ordered InP0.5As0.5 (P-4m2), (001) biaxial strain, ε = +1% / GGA-PBEsol / energy relative to the unstrained cell 1.113 meV/atom / mean in-plane stress, positive in tension 0.769 GPa
wurtzite AlAs (P63mc), +3% biaxial strain in the (0001) plane, other dimensions held / CHGNet 0.3.0 (machine-learned potential) / energy relative to the unstrained cell 16.51 meV/atom / mean in-plane stress, positive in tension 3.390 GPa
ordered SnS1.75Se0.25 (P3m1), (0001) biaxial strain, ε = +1.2% / PBE+D3(BJ) / energy relative to the unstrained cell 2.756 meV/atom / mean in-plane stress, positive in tension 1.624 GPa
In4SbP3 (P-43m), +1.5% biaxial strain in the (001) plane / GFN1-xTB (tight binding) / energy relative to the unstrained cell 2.252 meV/atom / mean in-plane stress, positive in tension 0.861 GPa
Cu2Cd3P10 (R3m), +1% uniaxial strain along [1-100] / GGA-PBE / energy relative to the unstrained cell 0.720 meV/atom / uniaxial stress, positive in tension 1.157 GPa
NiO (R-3m), +3% strain applied along the [11-20] axis / PET-OMat-S (machine-learned potential) / energy relative to the unstrained cell 5.736 meV/atom / uniaxial stress, positive in tension 6.791 GPa
NaLaTi2O6 (P4/mmm), sheared by +3.38% between the [110] and [001] axes / GGA-PBEsol / energy relative to the unstrained cell 3.498 meV/atom / shear stress 2.874 GPa
ordered Ba0.8Sr0.2ZrO3 (Cmmm), under biaxial strain of +2.25% in the (001) plane, other dimensions fixed / PET-MAD-S 1.6 (machine-learned potential) / energy relative to the unstrained cell 16.64 meV/atom / mean in-plane stress, positive in tension 7.600 GPa
Ga2AlP3 (P3m1), -2% strain applied along the [0001] axis / GGA-PBEsol / energy relative to the unstrained cell 4.104 meV/atom / uniaxial stress, positive in tension -3.138 GPa
V2CN (P-3m1), +1% strain applied along the [0001] axis / CHGNet 0.3.0 (machine-learned potential) / energy relative to the unstrained cell 1.022 meV/atom / uniaxial stress, positive in tension 3.786 GPa
In5AlP4As2 (P3m1), (0001) biaxial strain, ε = -2% / r²SCAN / energy relative to the unstrained cell 9.713 meV/atom / mean in-plane stress, positive in tension -3.112 GPa
ordered Ge0.75Si1.25C (Pm), under biaxial strain of +1.6% in the (100) plane, other dimensions fixed / PET-OMAD-S (machine-learned potential) / energy relative to the unstrained cell 5.781 meV/atom / mean in-plane stress, positive in tension 4.145 GPa
Sc7Cl10 (C2/m), -1.5% biaxial strain in the (001) plane, other dimensions held / SevenNet-l3i5 (machine-learned potential) / energy relative to the unstrained cell 1.729 meV/atom / mean in-plane stress, positive in tension -0.718 GPa
alpha-Zn3P2 (P42/nmc), (001) biaxial strain, ε = -1% / GGA-PBEsol / energy relative to the unstrained cell 1.511 meV/atom / mean in-plane stress, positive in tension -1.167 GPa
marcasite-type FeP2 (Pnnm), (001) biaxial strain, ε = +4.5% / GGA-PBEsol (remark: doubtful) / energy relative to the unstrained cell 74.01 meV/atom
ScBi2SbTe6 (R3m), (0001) biaxial strain, ε = +1.2% / PET-MAD-S 1.6+D3(BJ) (machine-learned potential) / energy relative to the unstrained cell 1.863 meV/atom / mean in-plane stress, positive in tension 0.741 GPa
LiCrRu2 (Fm-3m), (001) biaxial strain, ε = +1% / PET-MAD-S 1.6 (machine-learned potential) / energy relative to the unstrained cell 2.971 meV/atom / mean in-plane stress, positive in tension 3.951 GPa
Cd2VAsO7 (C2/m), sheared by +5.4% between the [100] and [010] axes / LDA / energy relative to the unstrained cell 5.863 meV/atom / shear stress 2.577 GPa
lautite (CuAsS) (Pnma), (010) biaxial strain, ε = +0.5% / r²SCAN / energy relative to the unstrained cell 0.375 meV/atom / mean in-plane stress, positive in tension 0.760 GPa / density of states within about 0.4 eV of the Fermi level 0.067 states/eV per atom
SnGeSi4 (Cm), +0.8% strain applied along the [100] axis / GFN1-xTB (tight binding) / energy relative to the unstrained cell 0.571 meV/atom / uniaxial stress, positive in tension 0.874 GPa
Li4NbCu3O8 (C2/m), under biaxial strain of +4.5% in the (001) plane, other dimensions fixed / MACE-MPA-0 (machine-learned potential) / energy relative to the unstrained cell 26.67 meV/atom / mean in-plane stress, positive in tension 8.704 GPa
FeSi-type RuSi, under biaxial strain of +3% in the (001) plane, other dimensions fixed / PET-MAD-S 1.6 (machine-learned potential) / energy relative to the unstrained cell 25.69 meV/atom / mean in-plane stress, positive in tension 9.947 GPa
LiBiO2 (P4mm), (100) biaxial strain, ε = +1.5% / MACE-MPA-0+D3(BJ) (machine-learned potential) (remark: doubtful: the cell's symmetry or starting geometry may have kept it from a lower structure) / energy relative to the unstrained cell 0.118 meV/atom / mean in-plane stress, positive in tension 0.113 GPa
La2Pd2ZnSn (Pc), (100) biaxial strain, ε = -2.4% / PET-OMAD-S (machine-learned potential) / energy relative to the unstrained cell 7.351 meV/atom / mean in-plane stress, positive in tension -2.237 GPa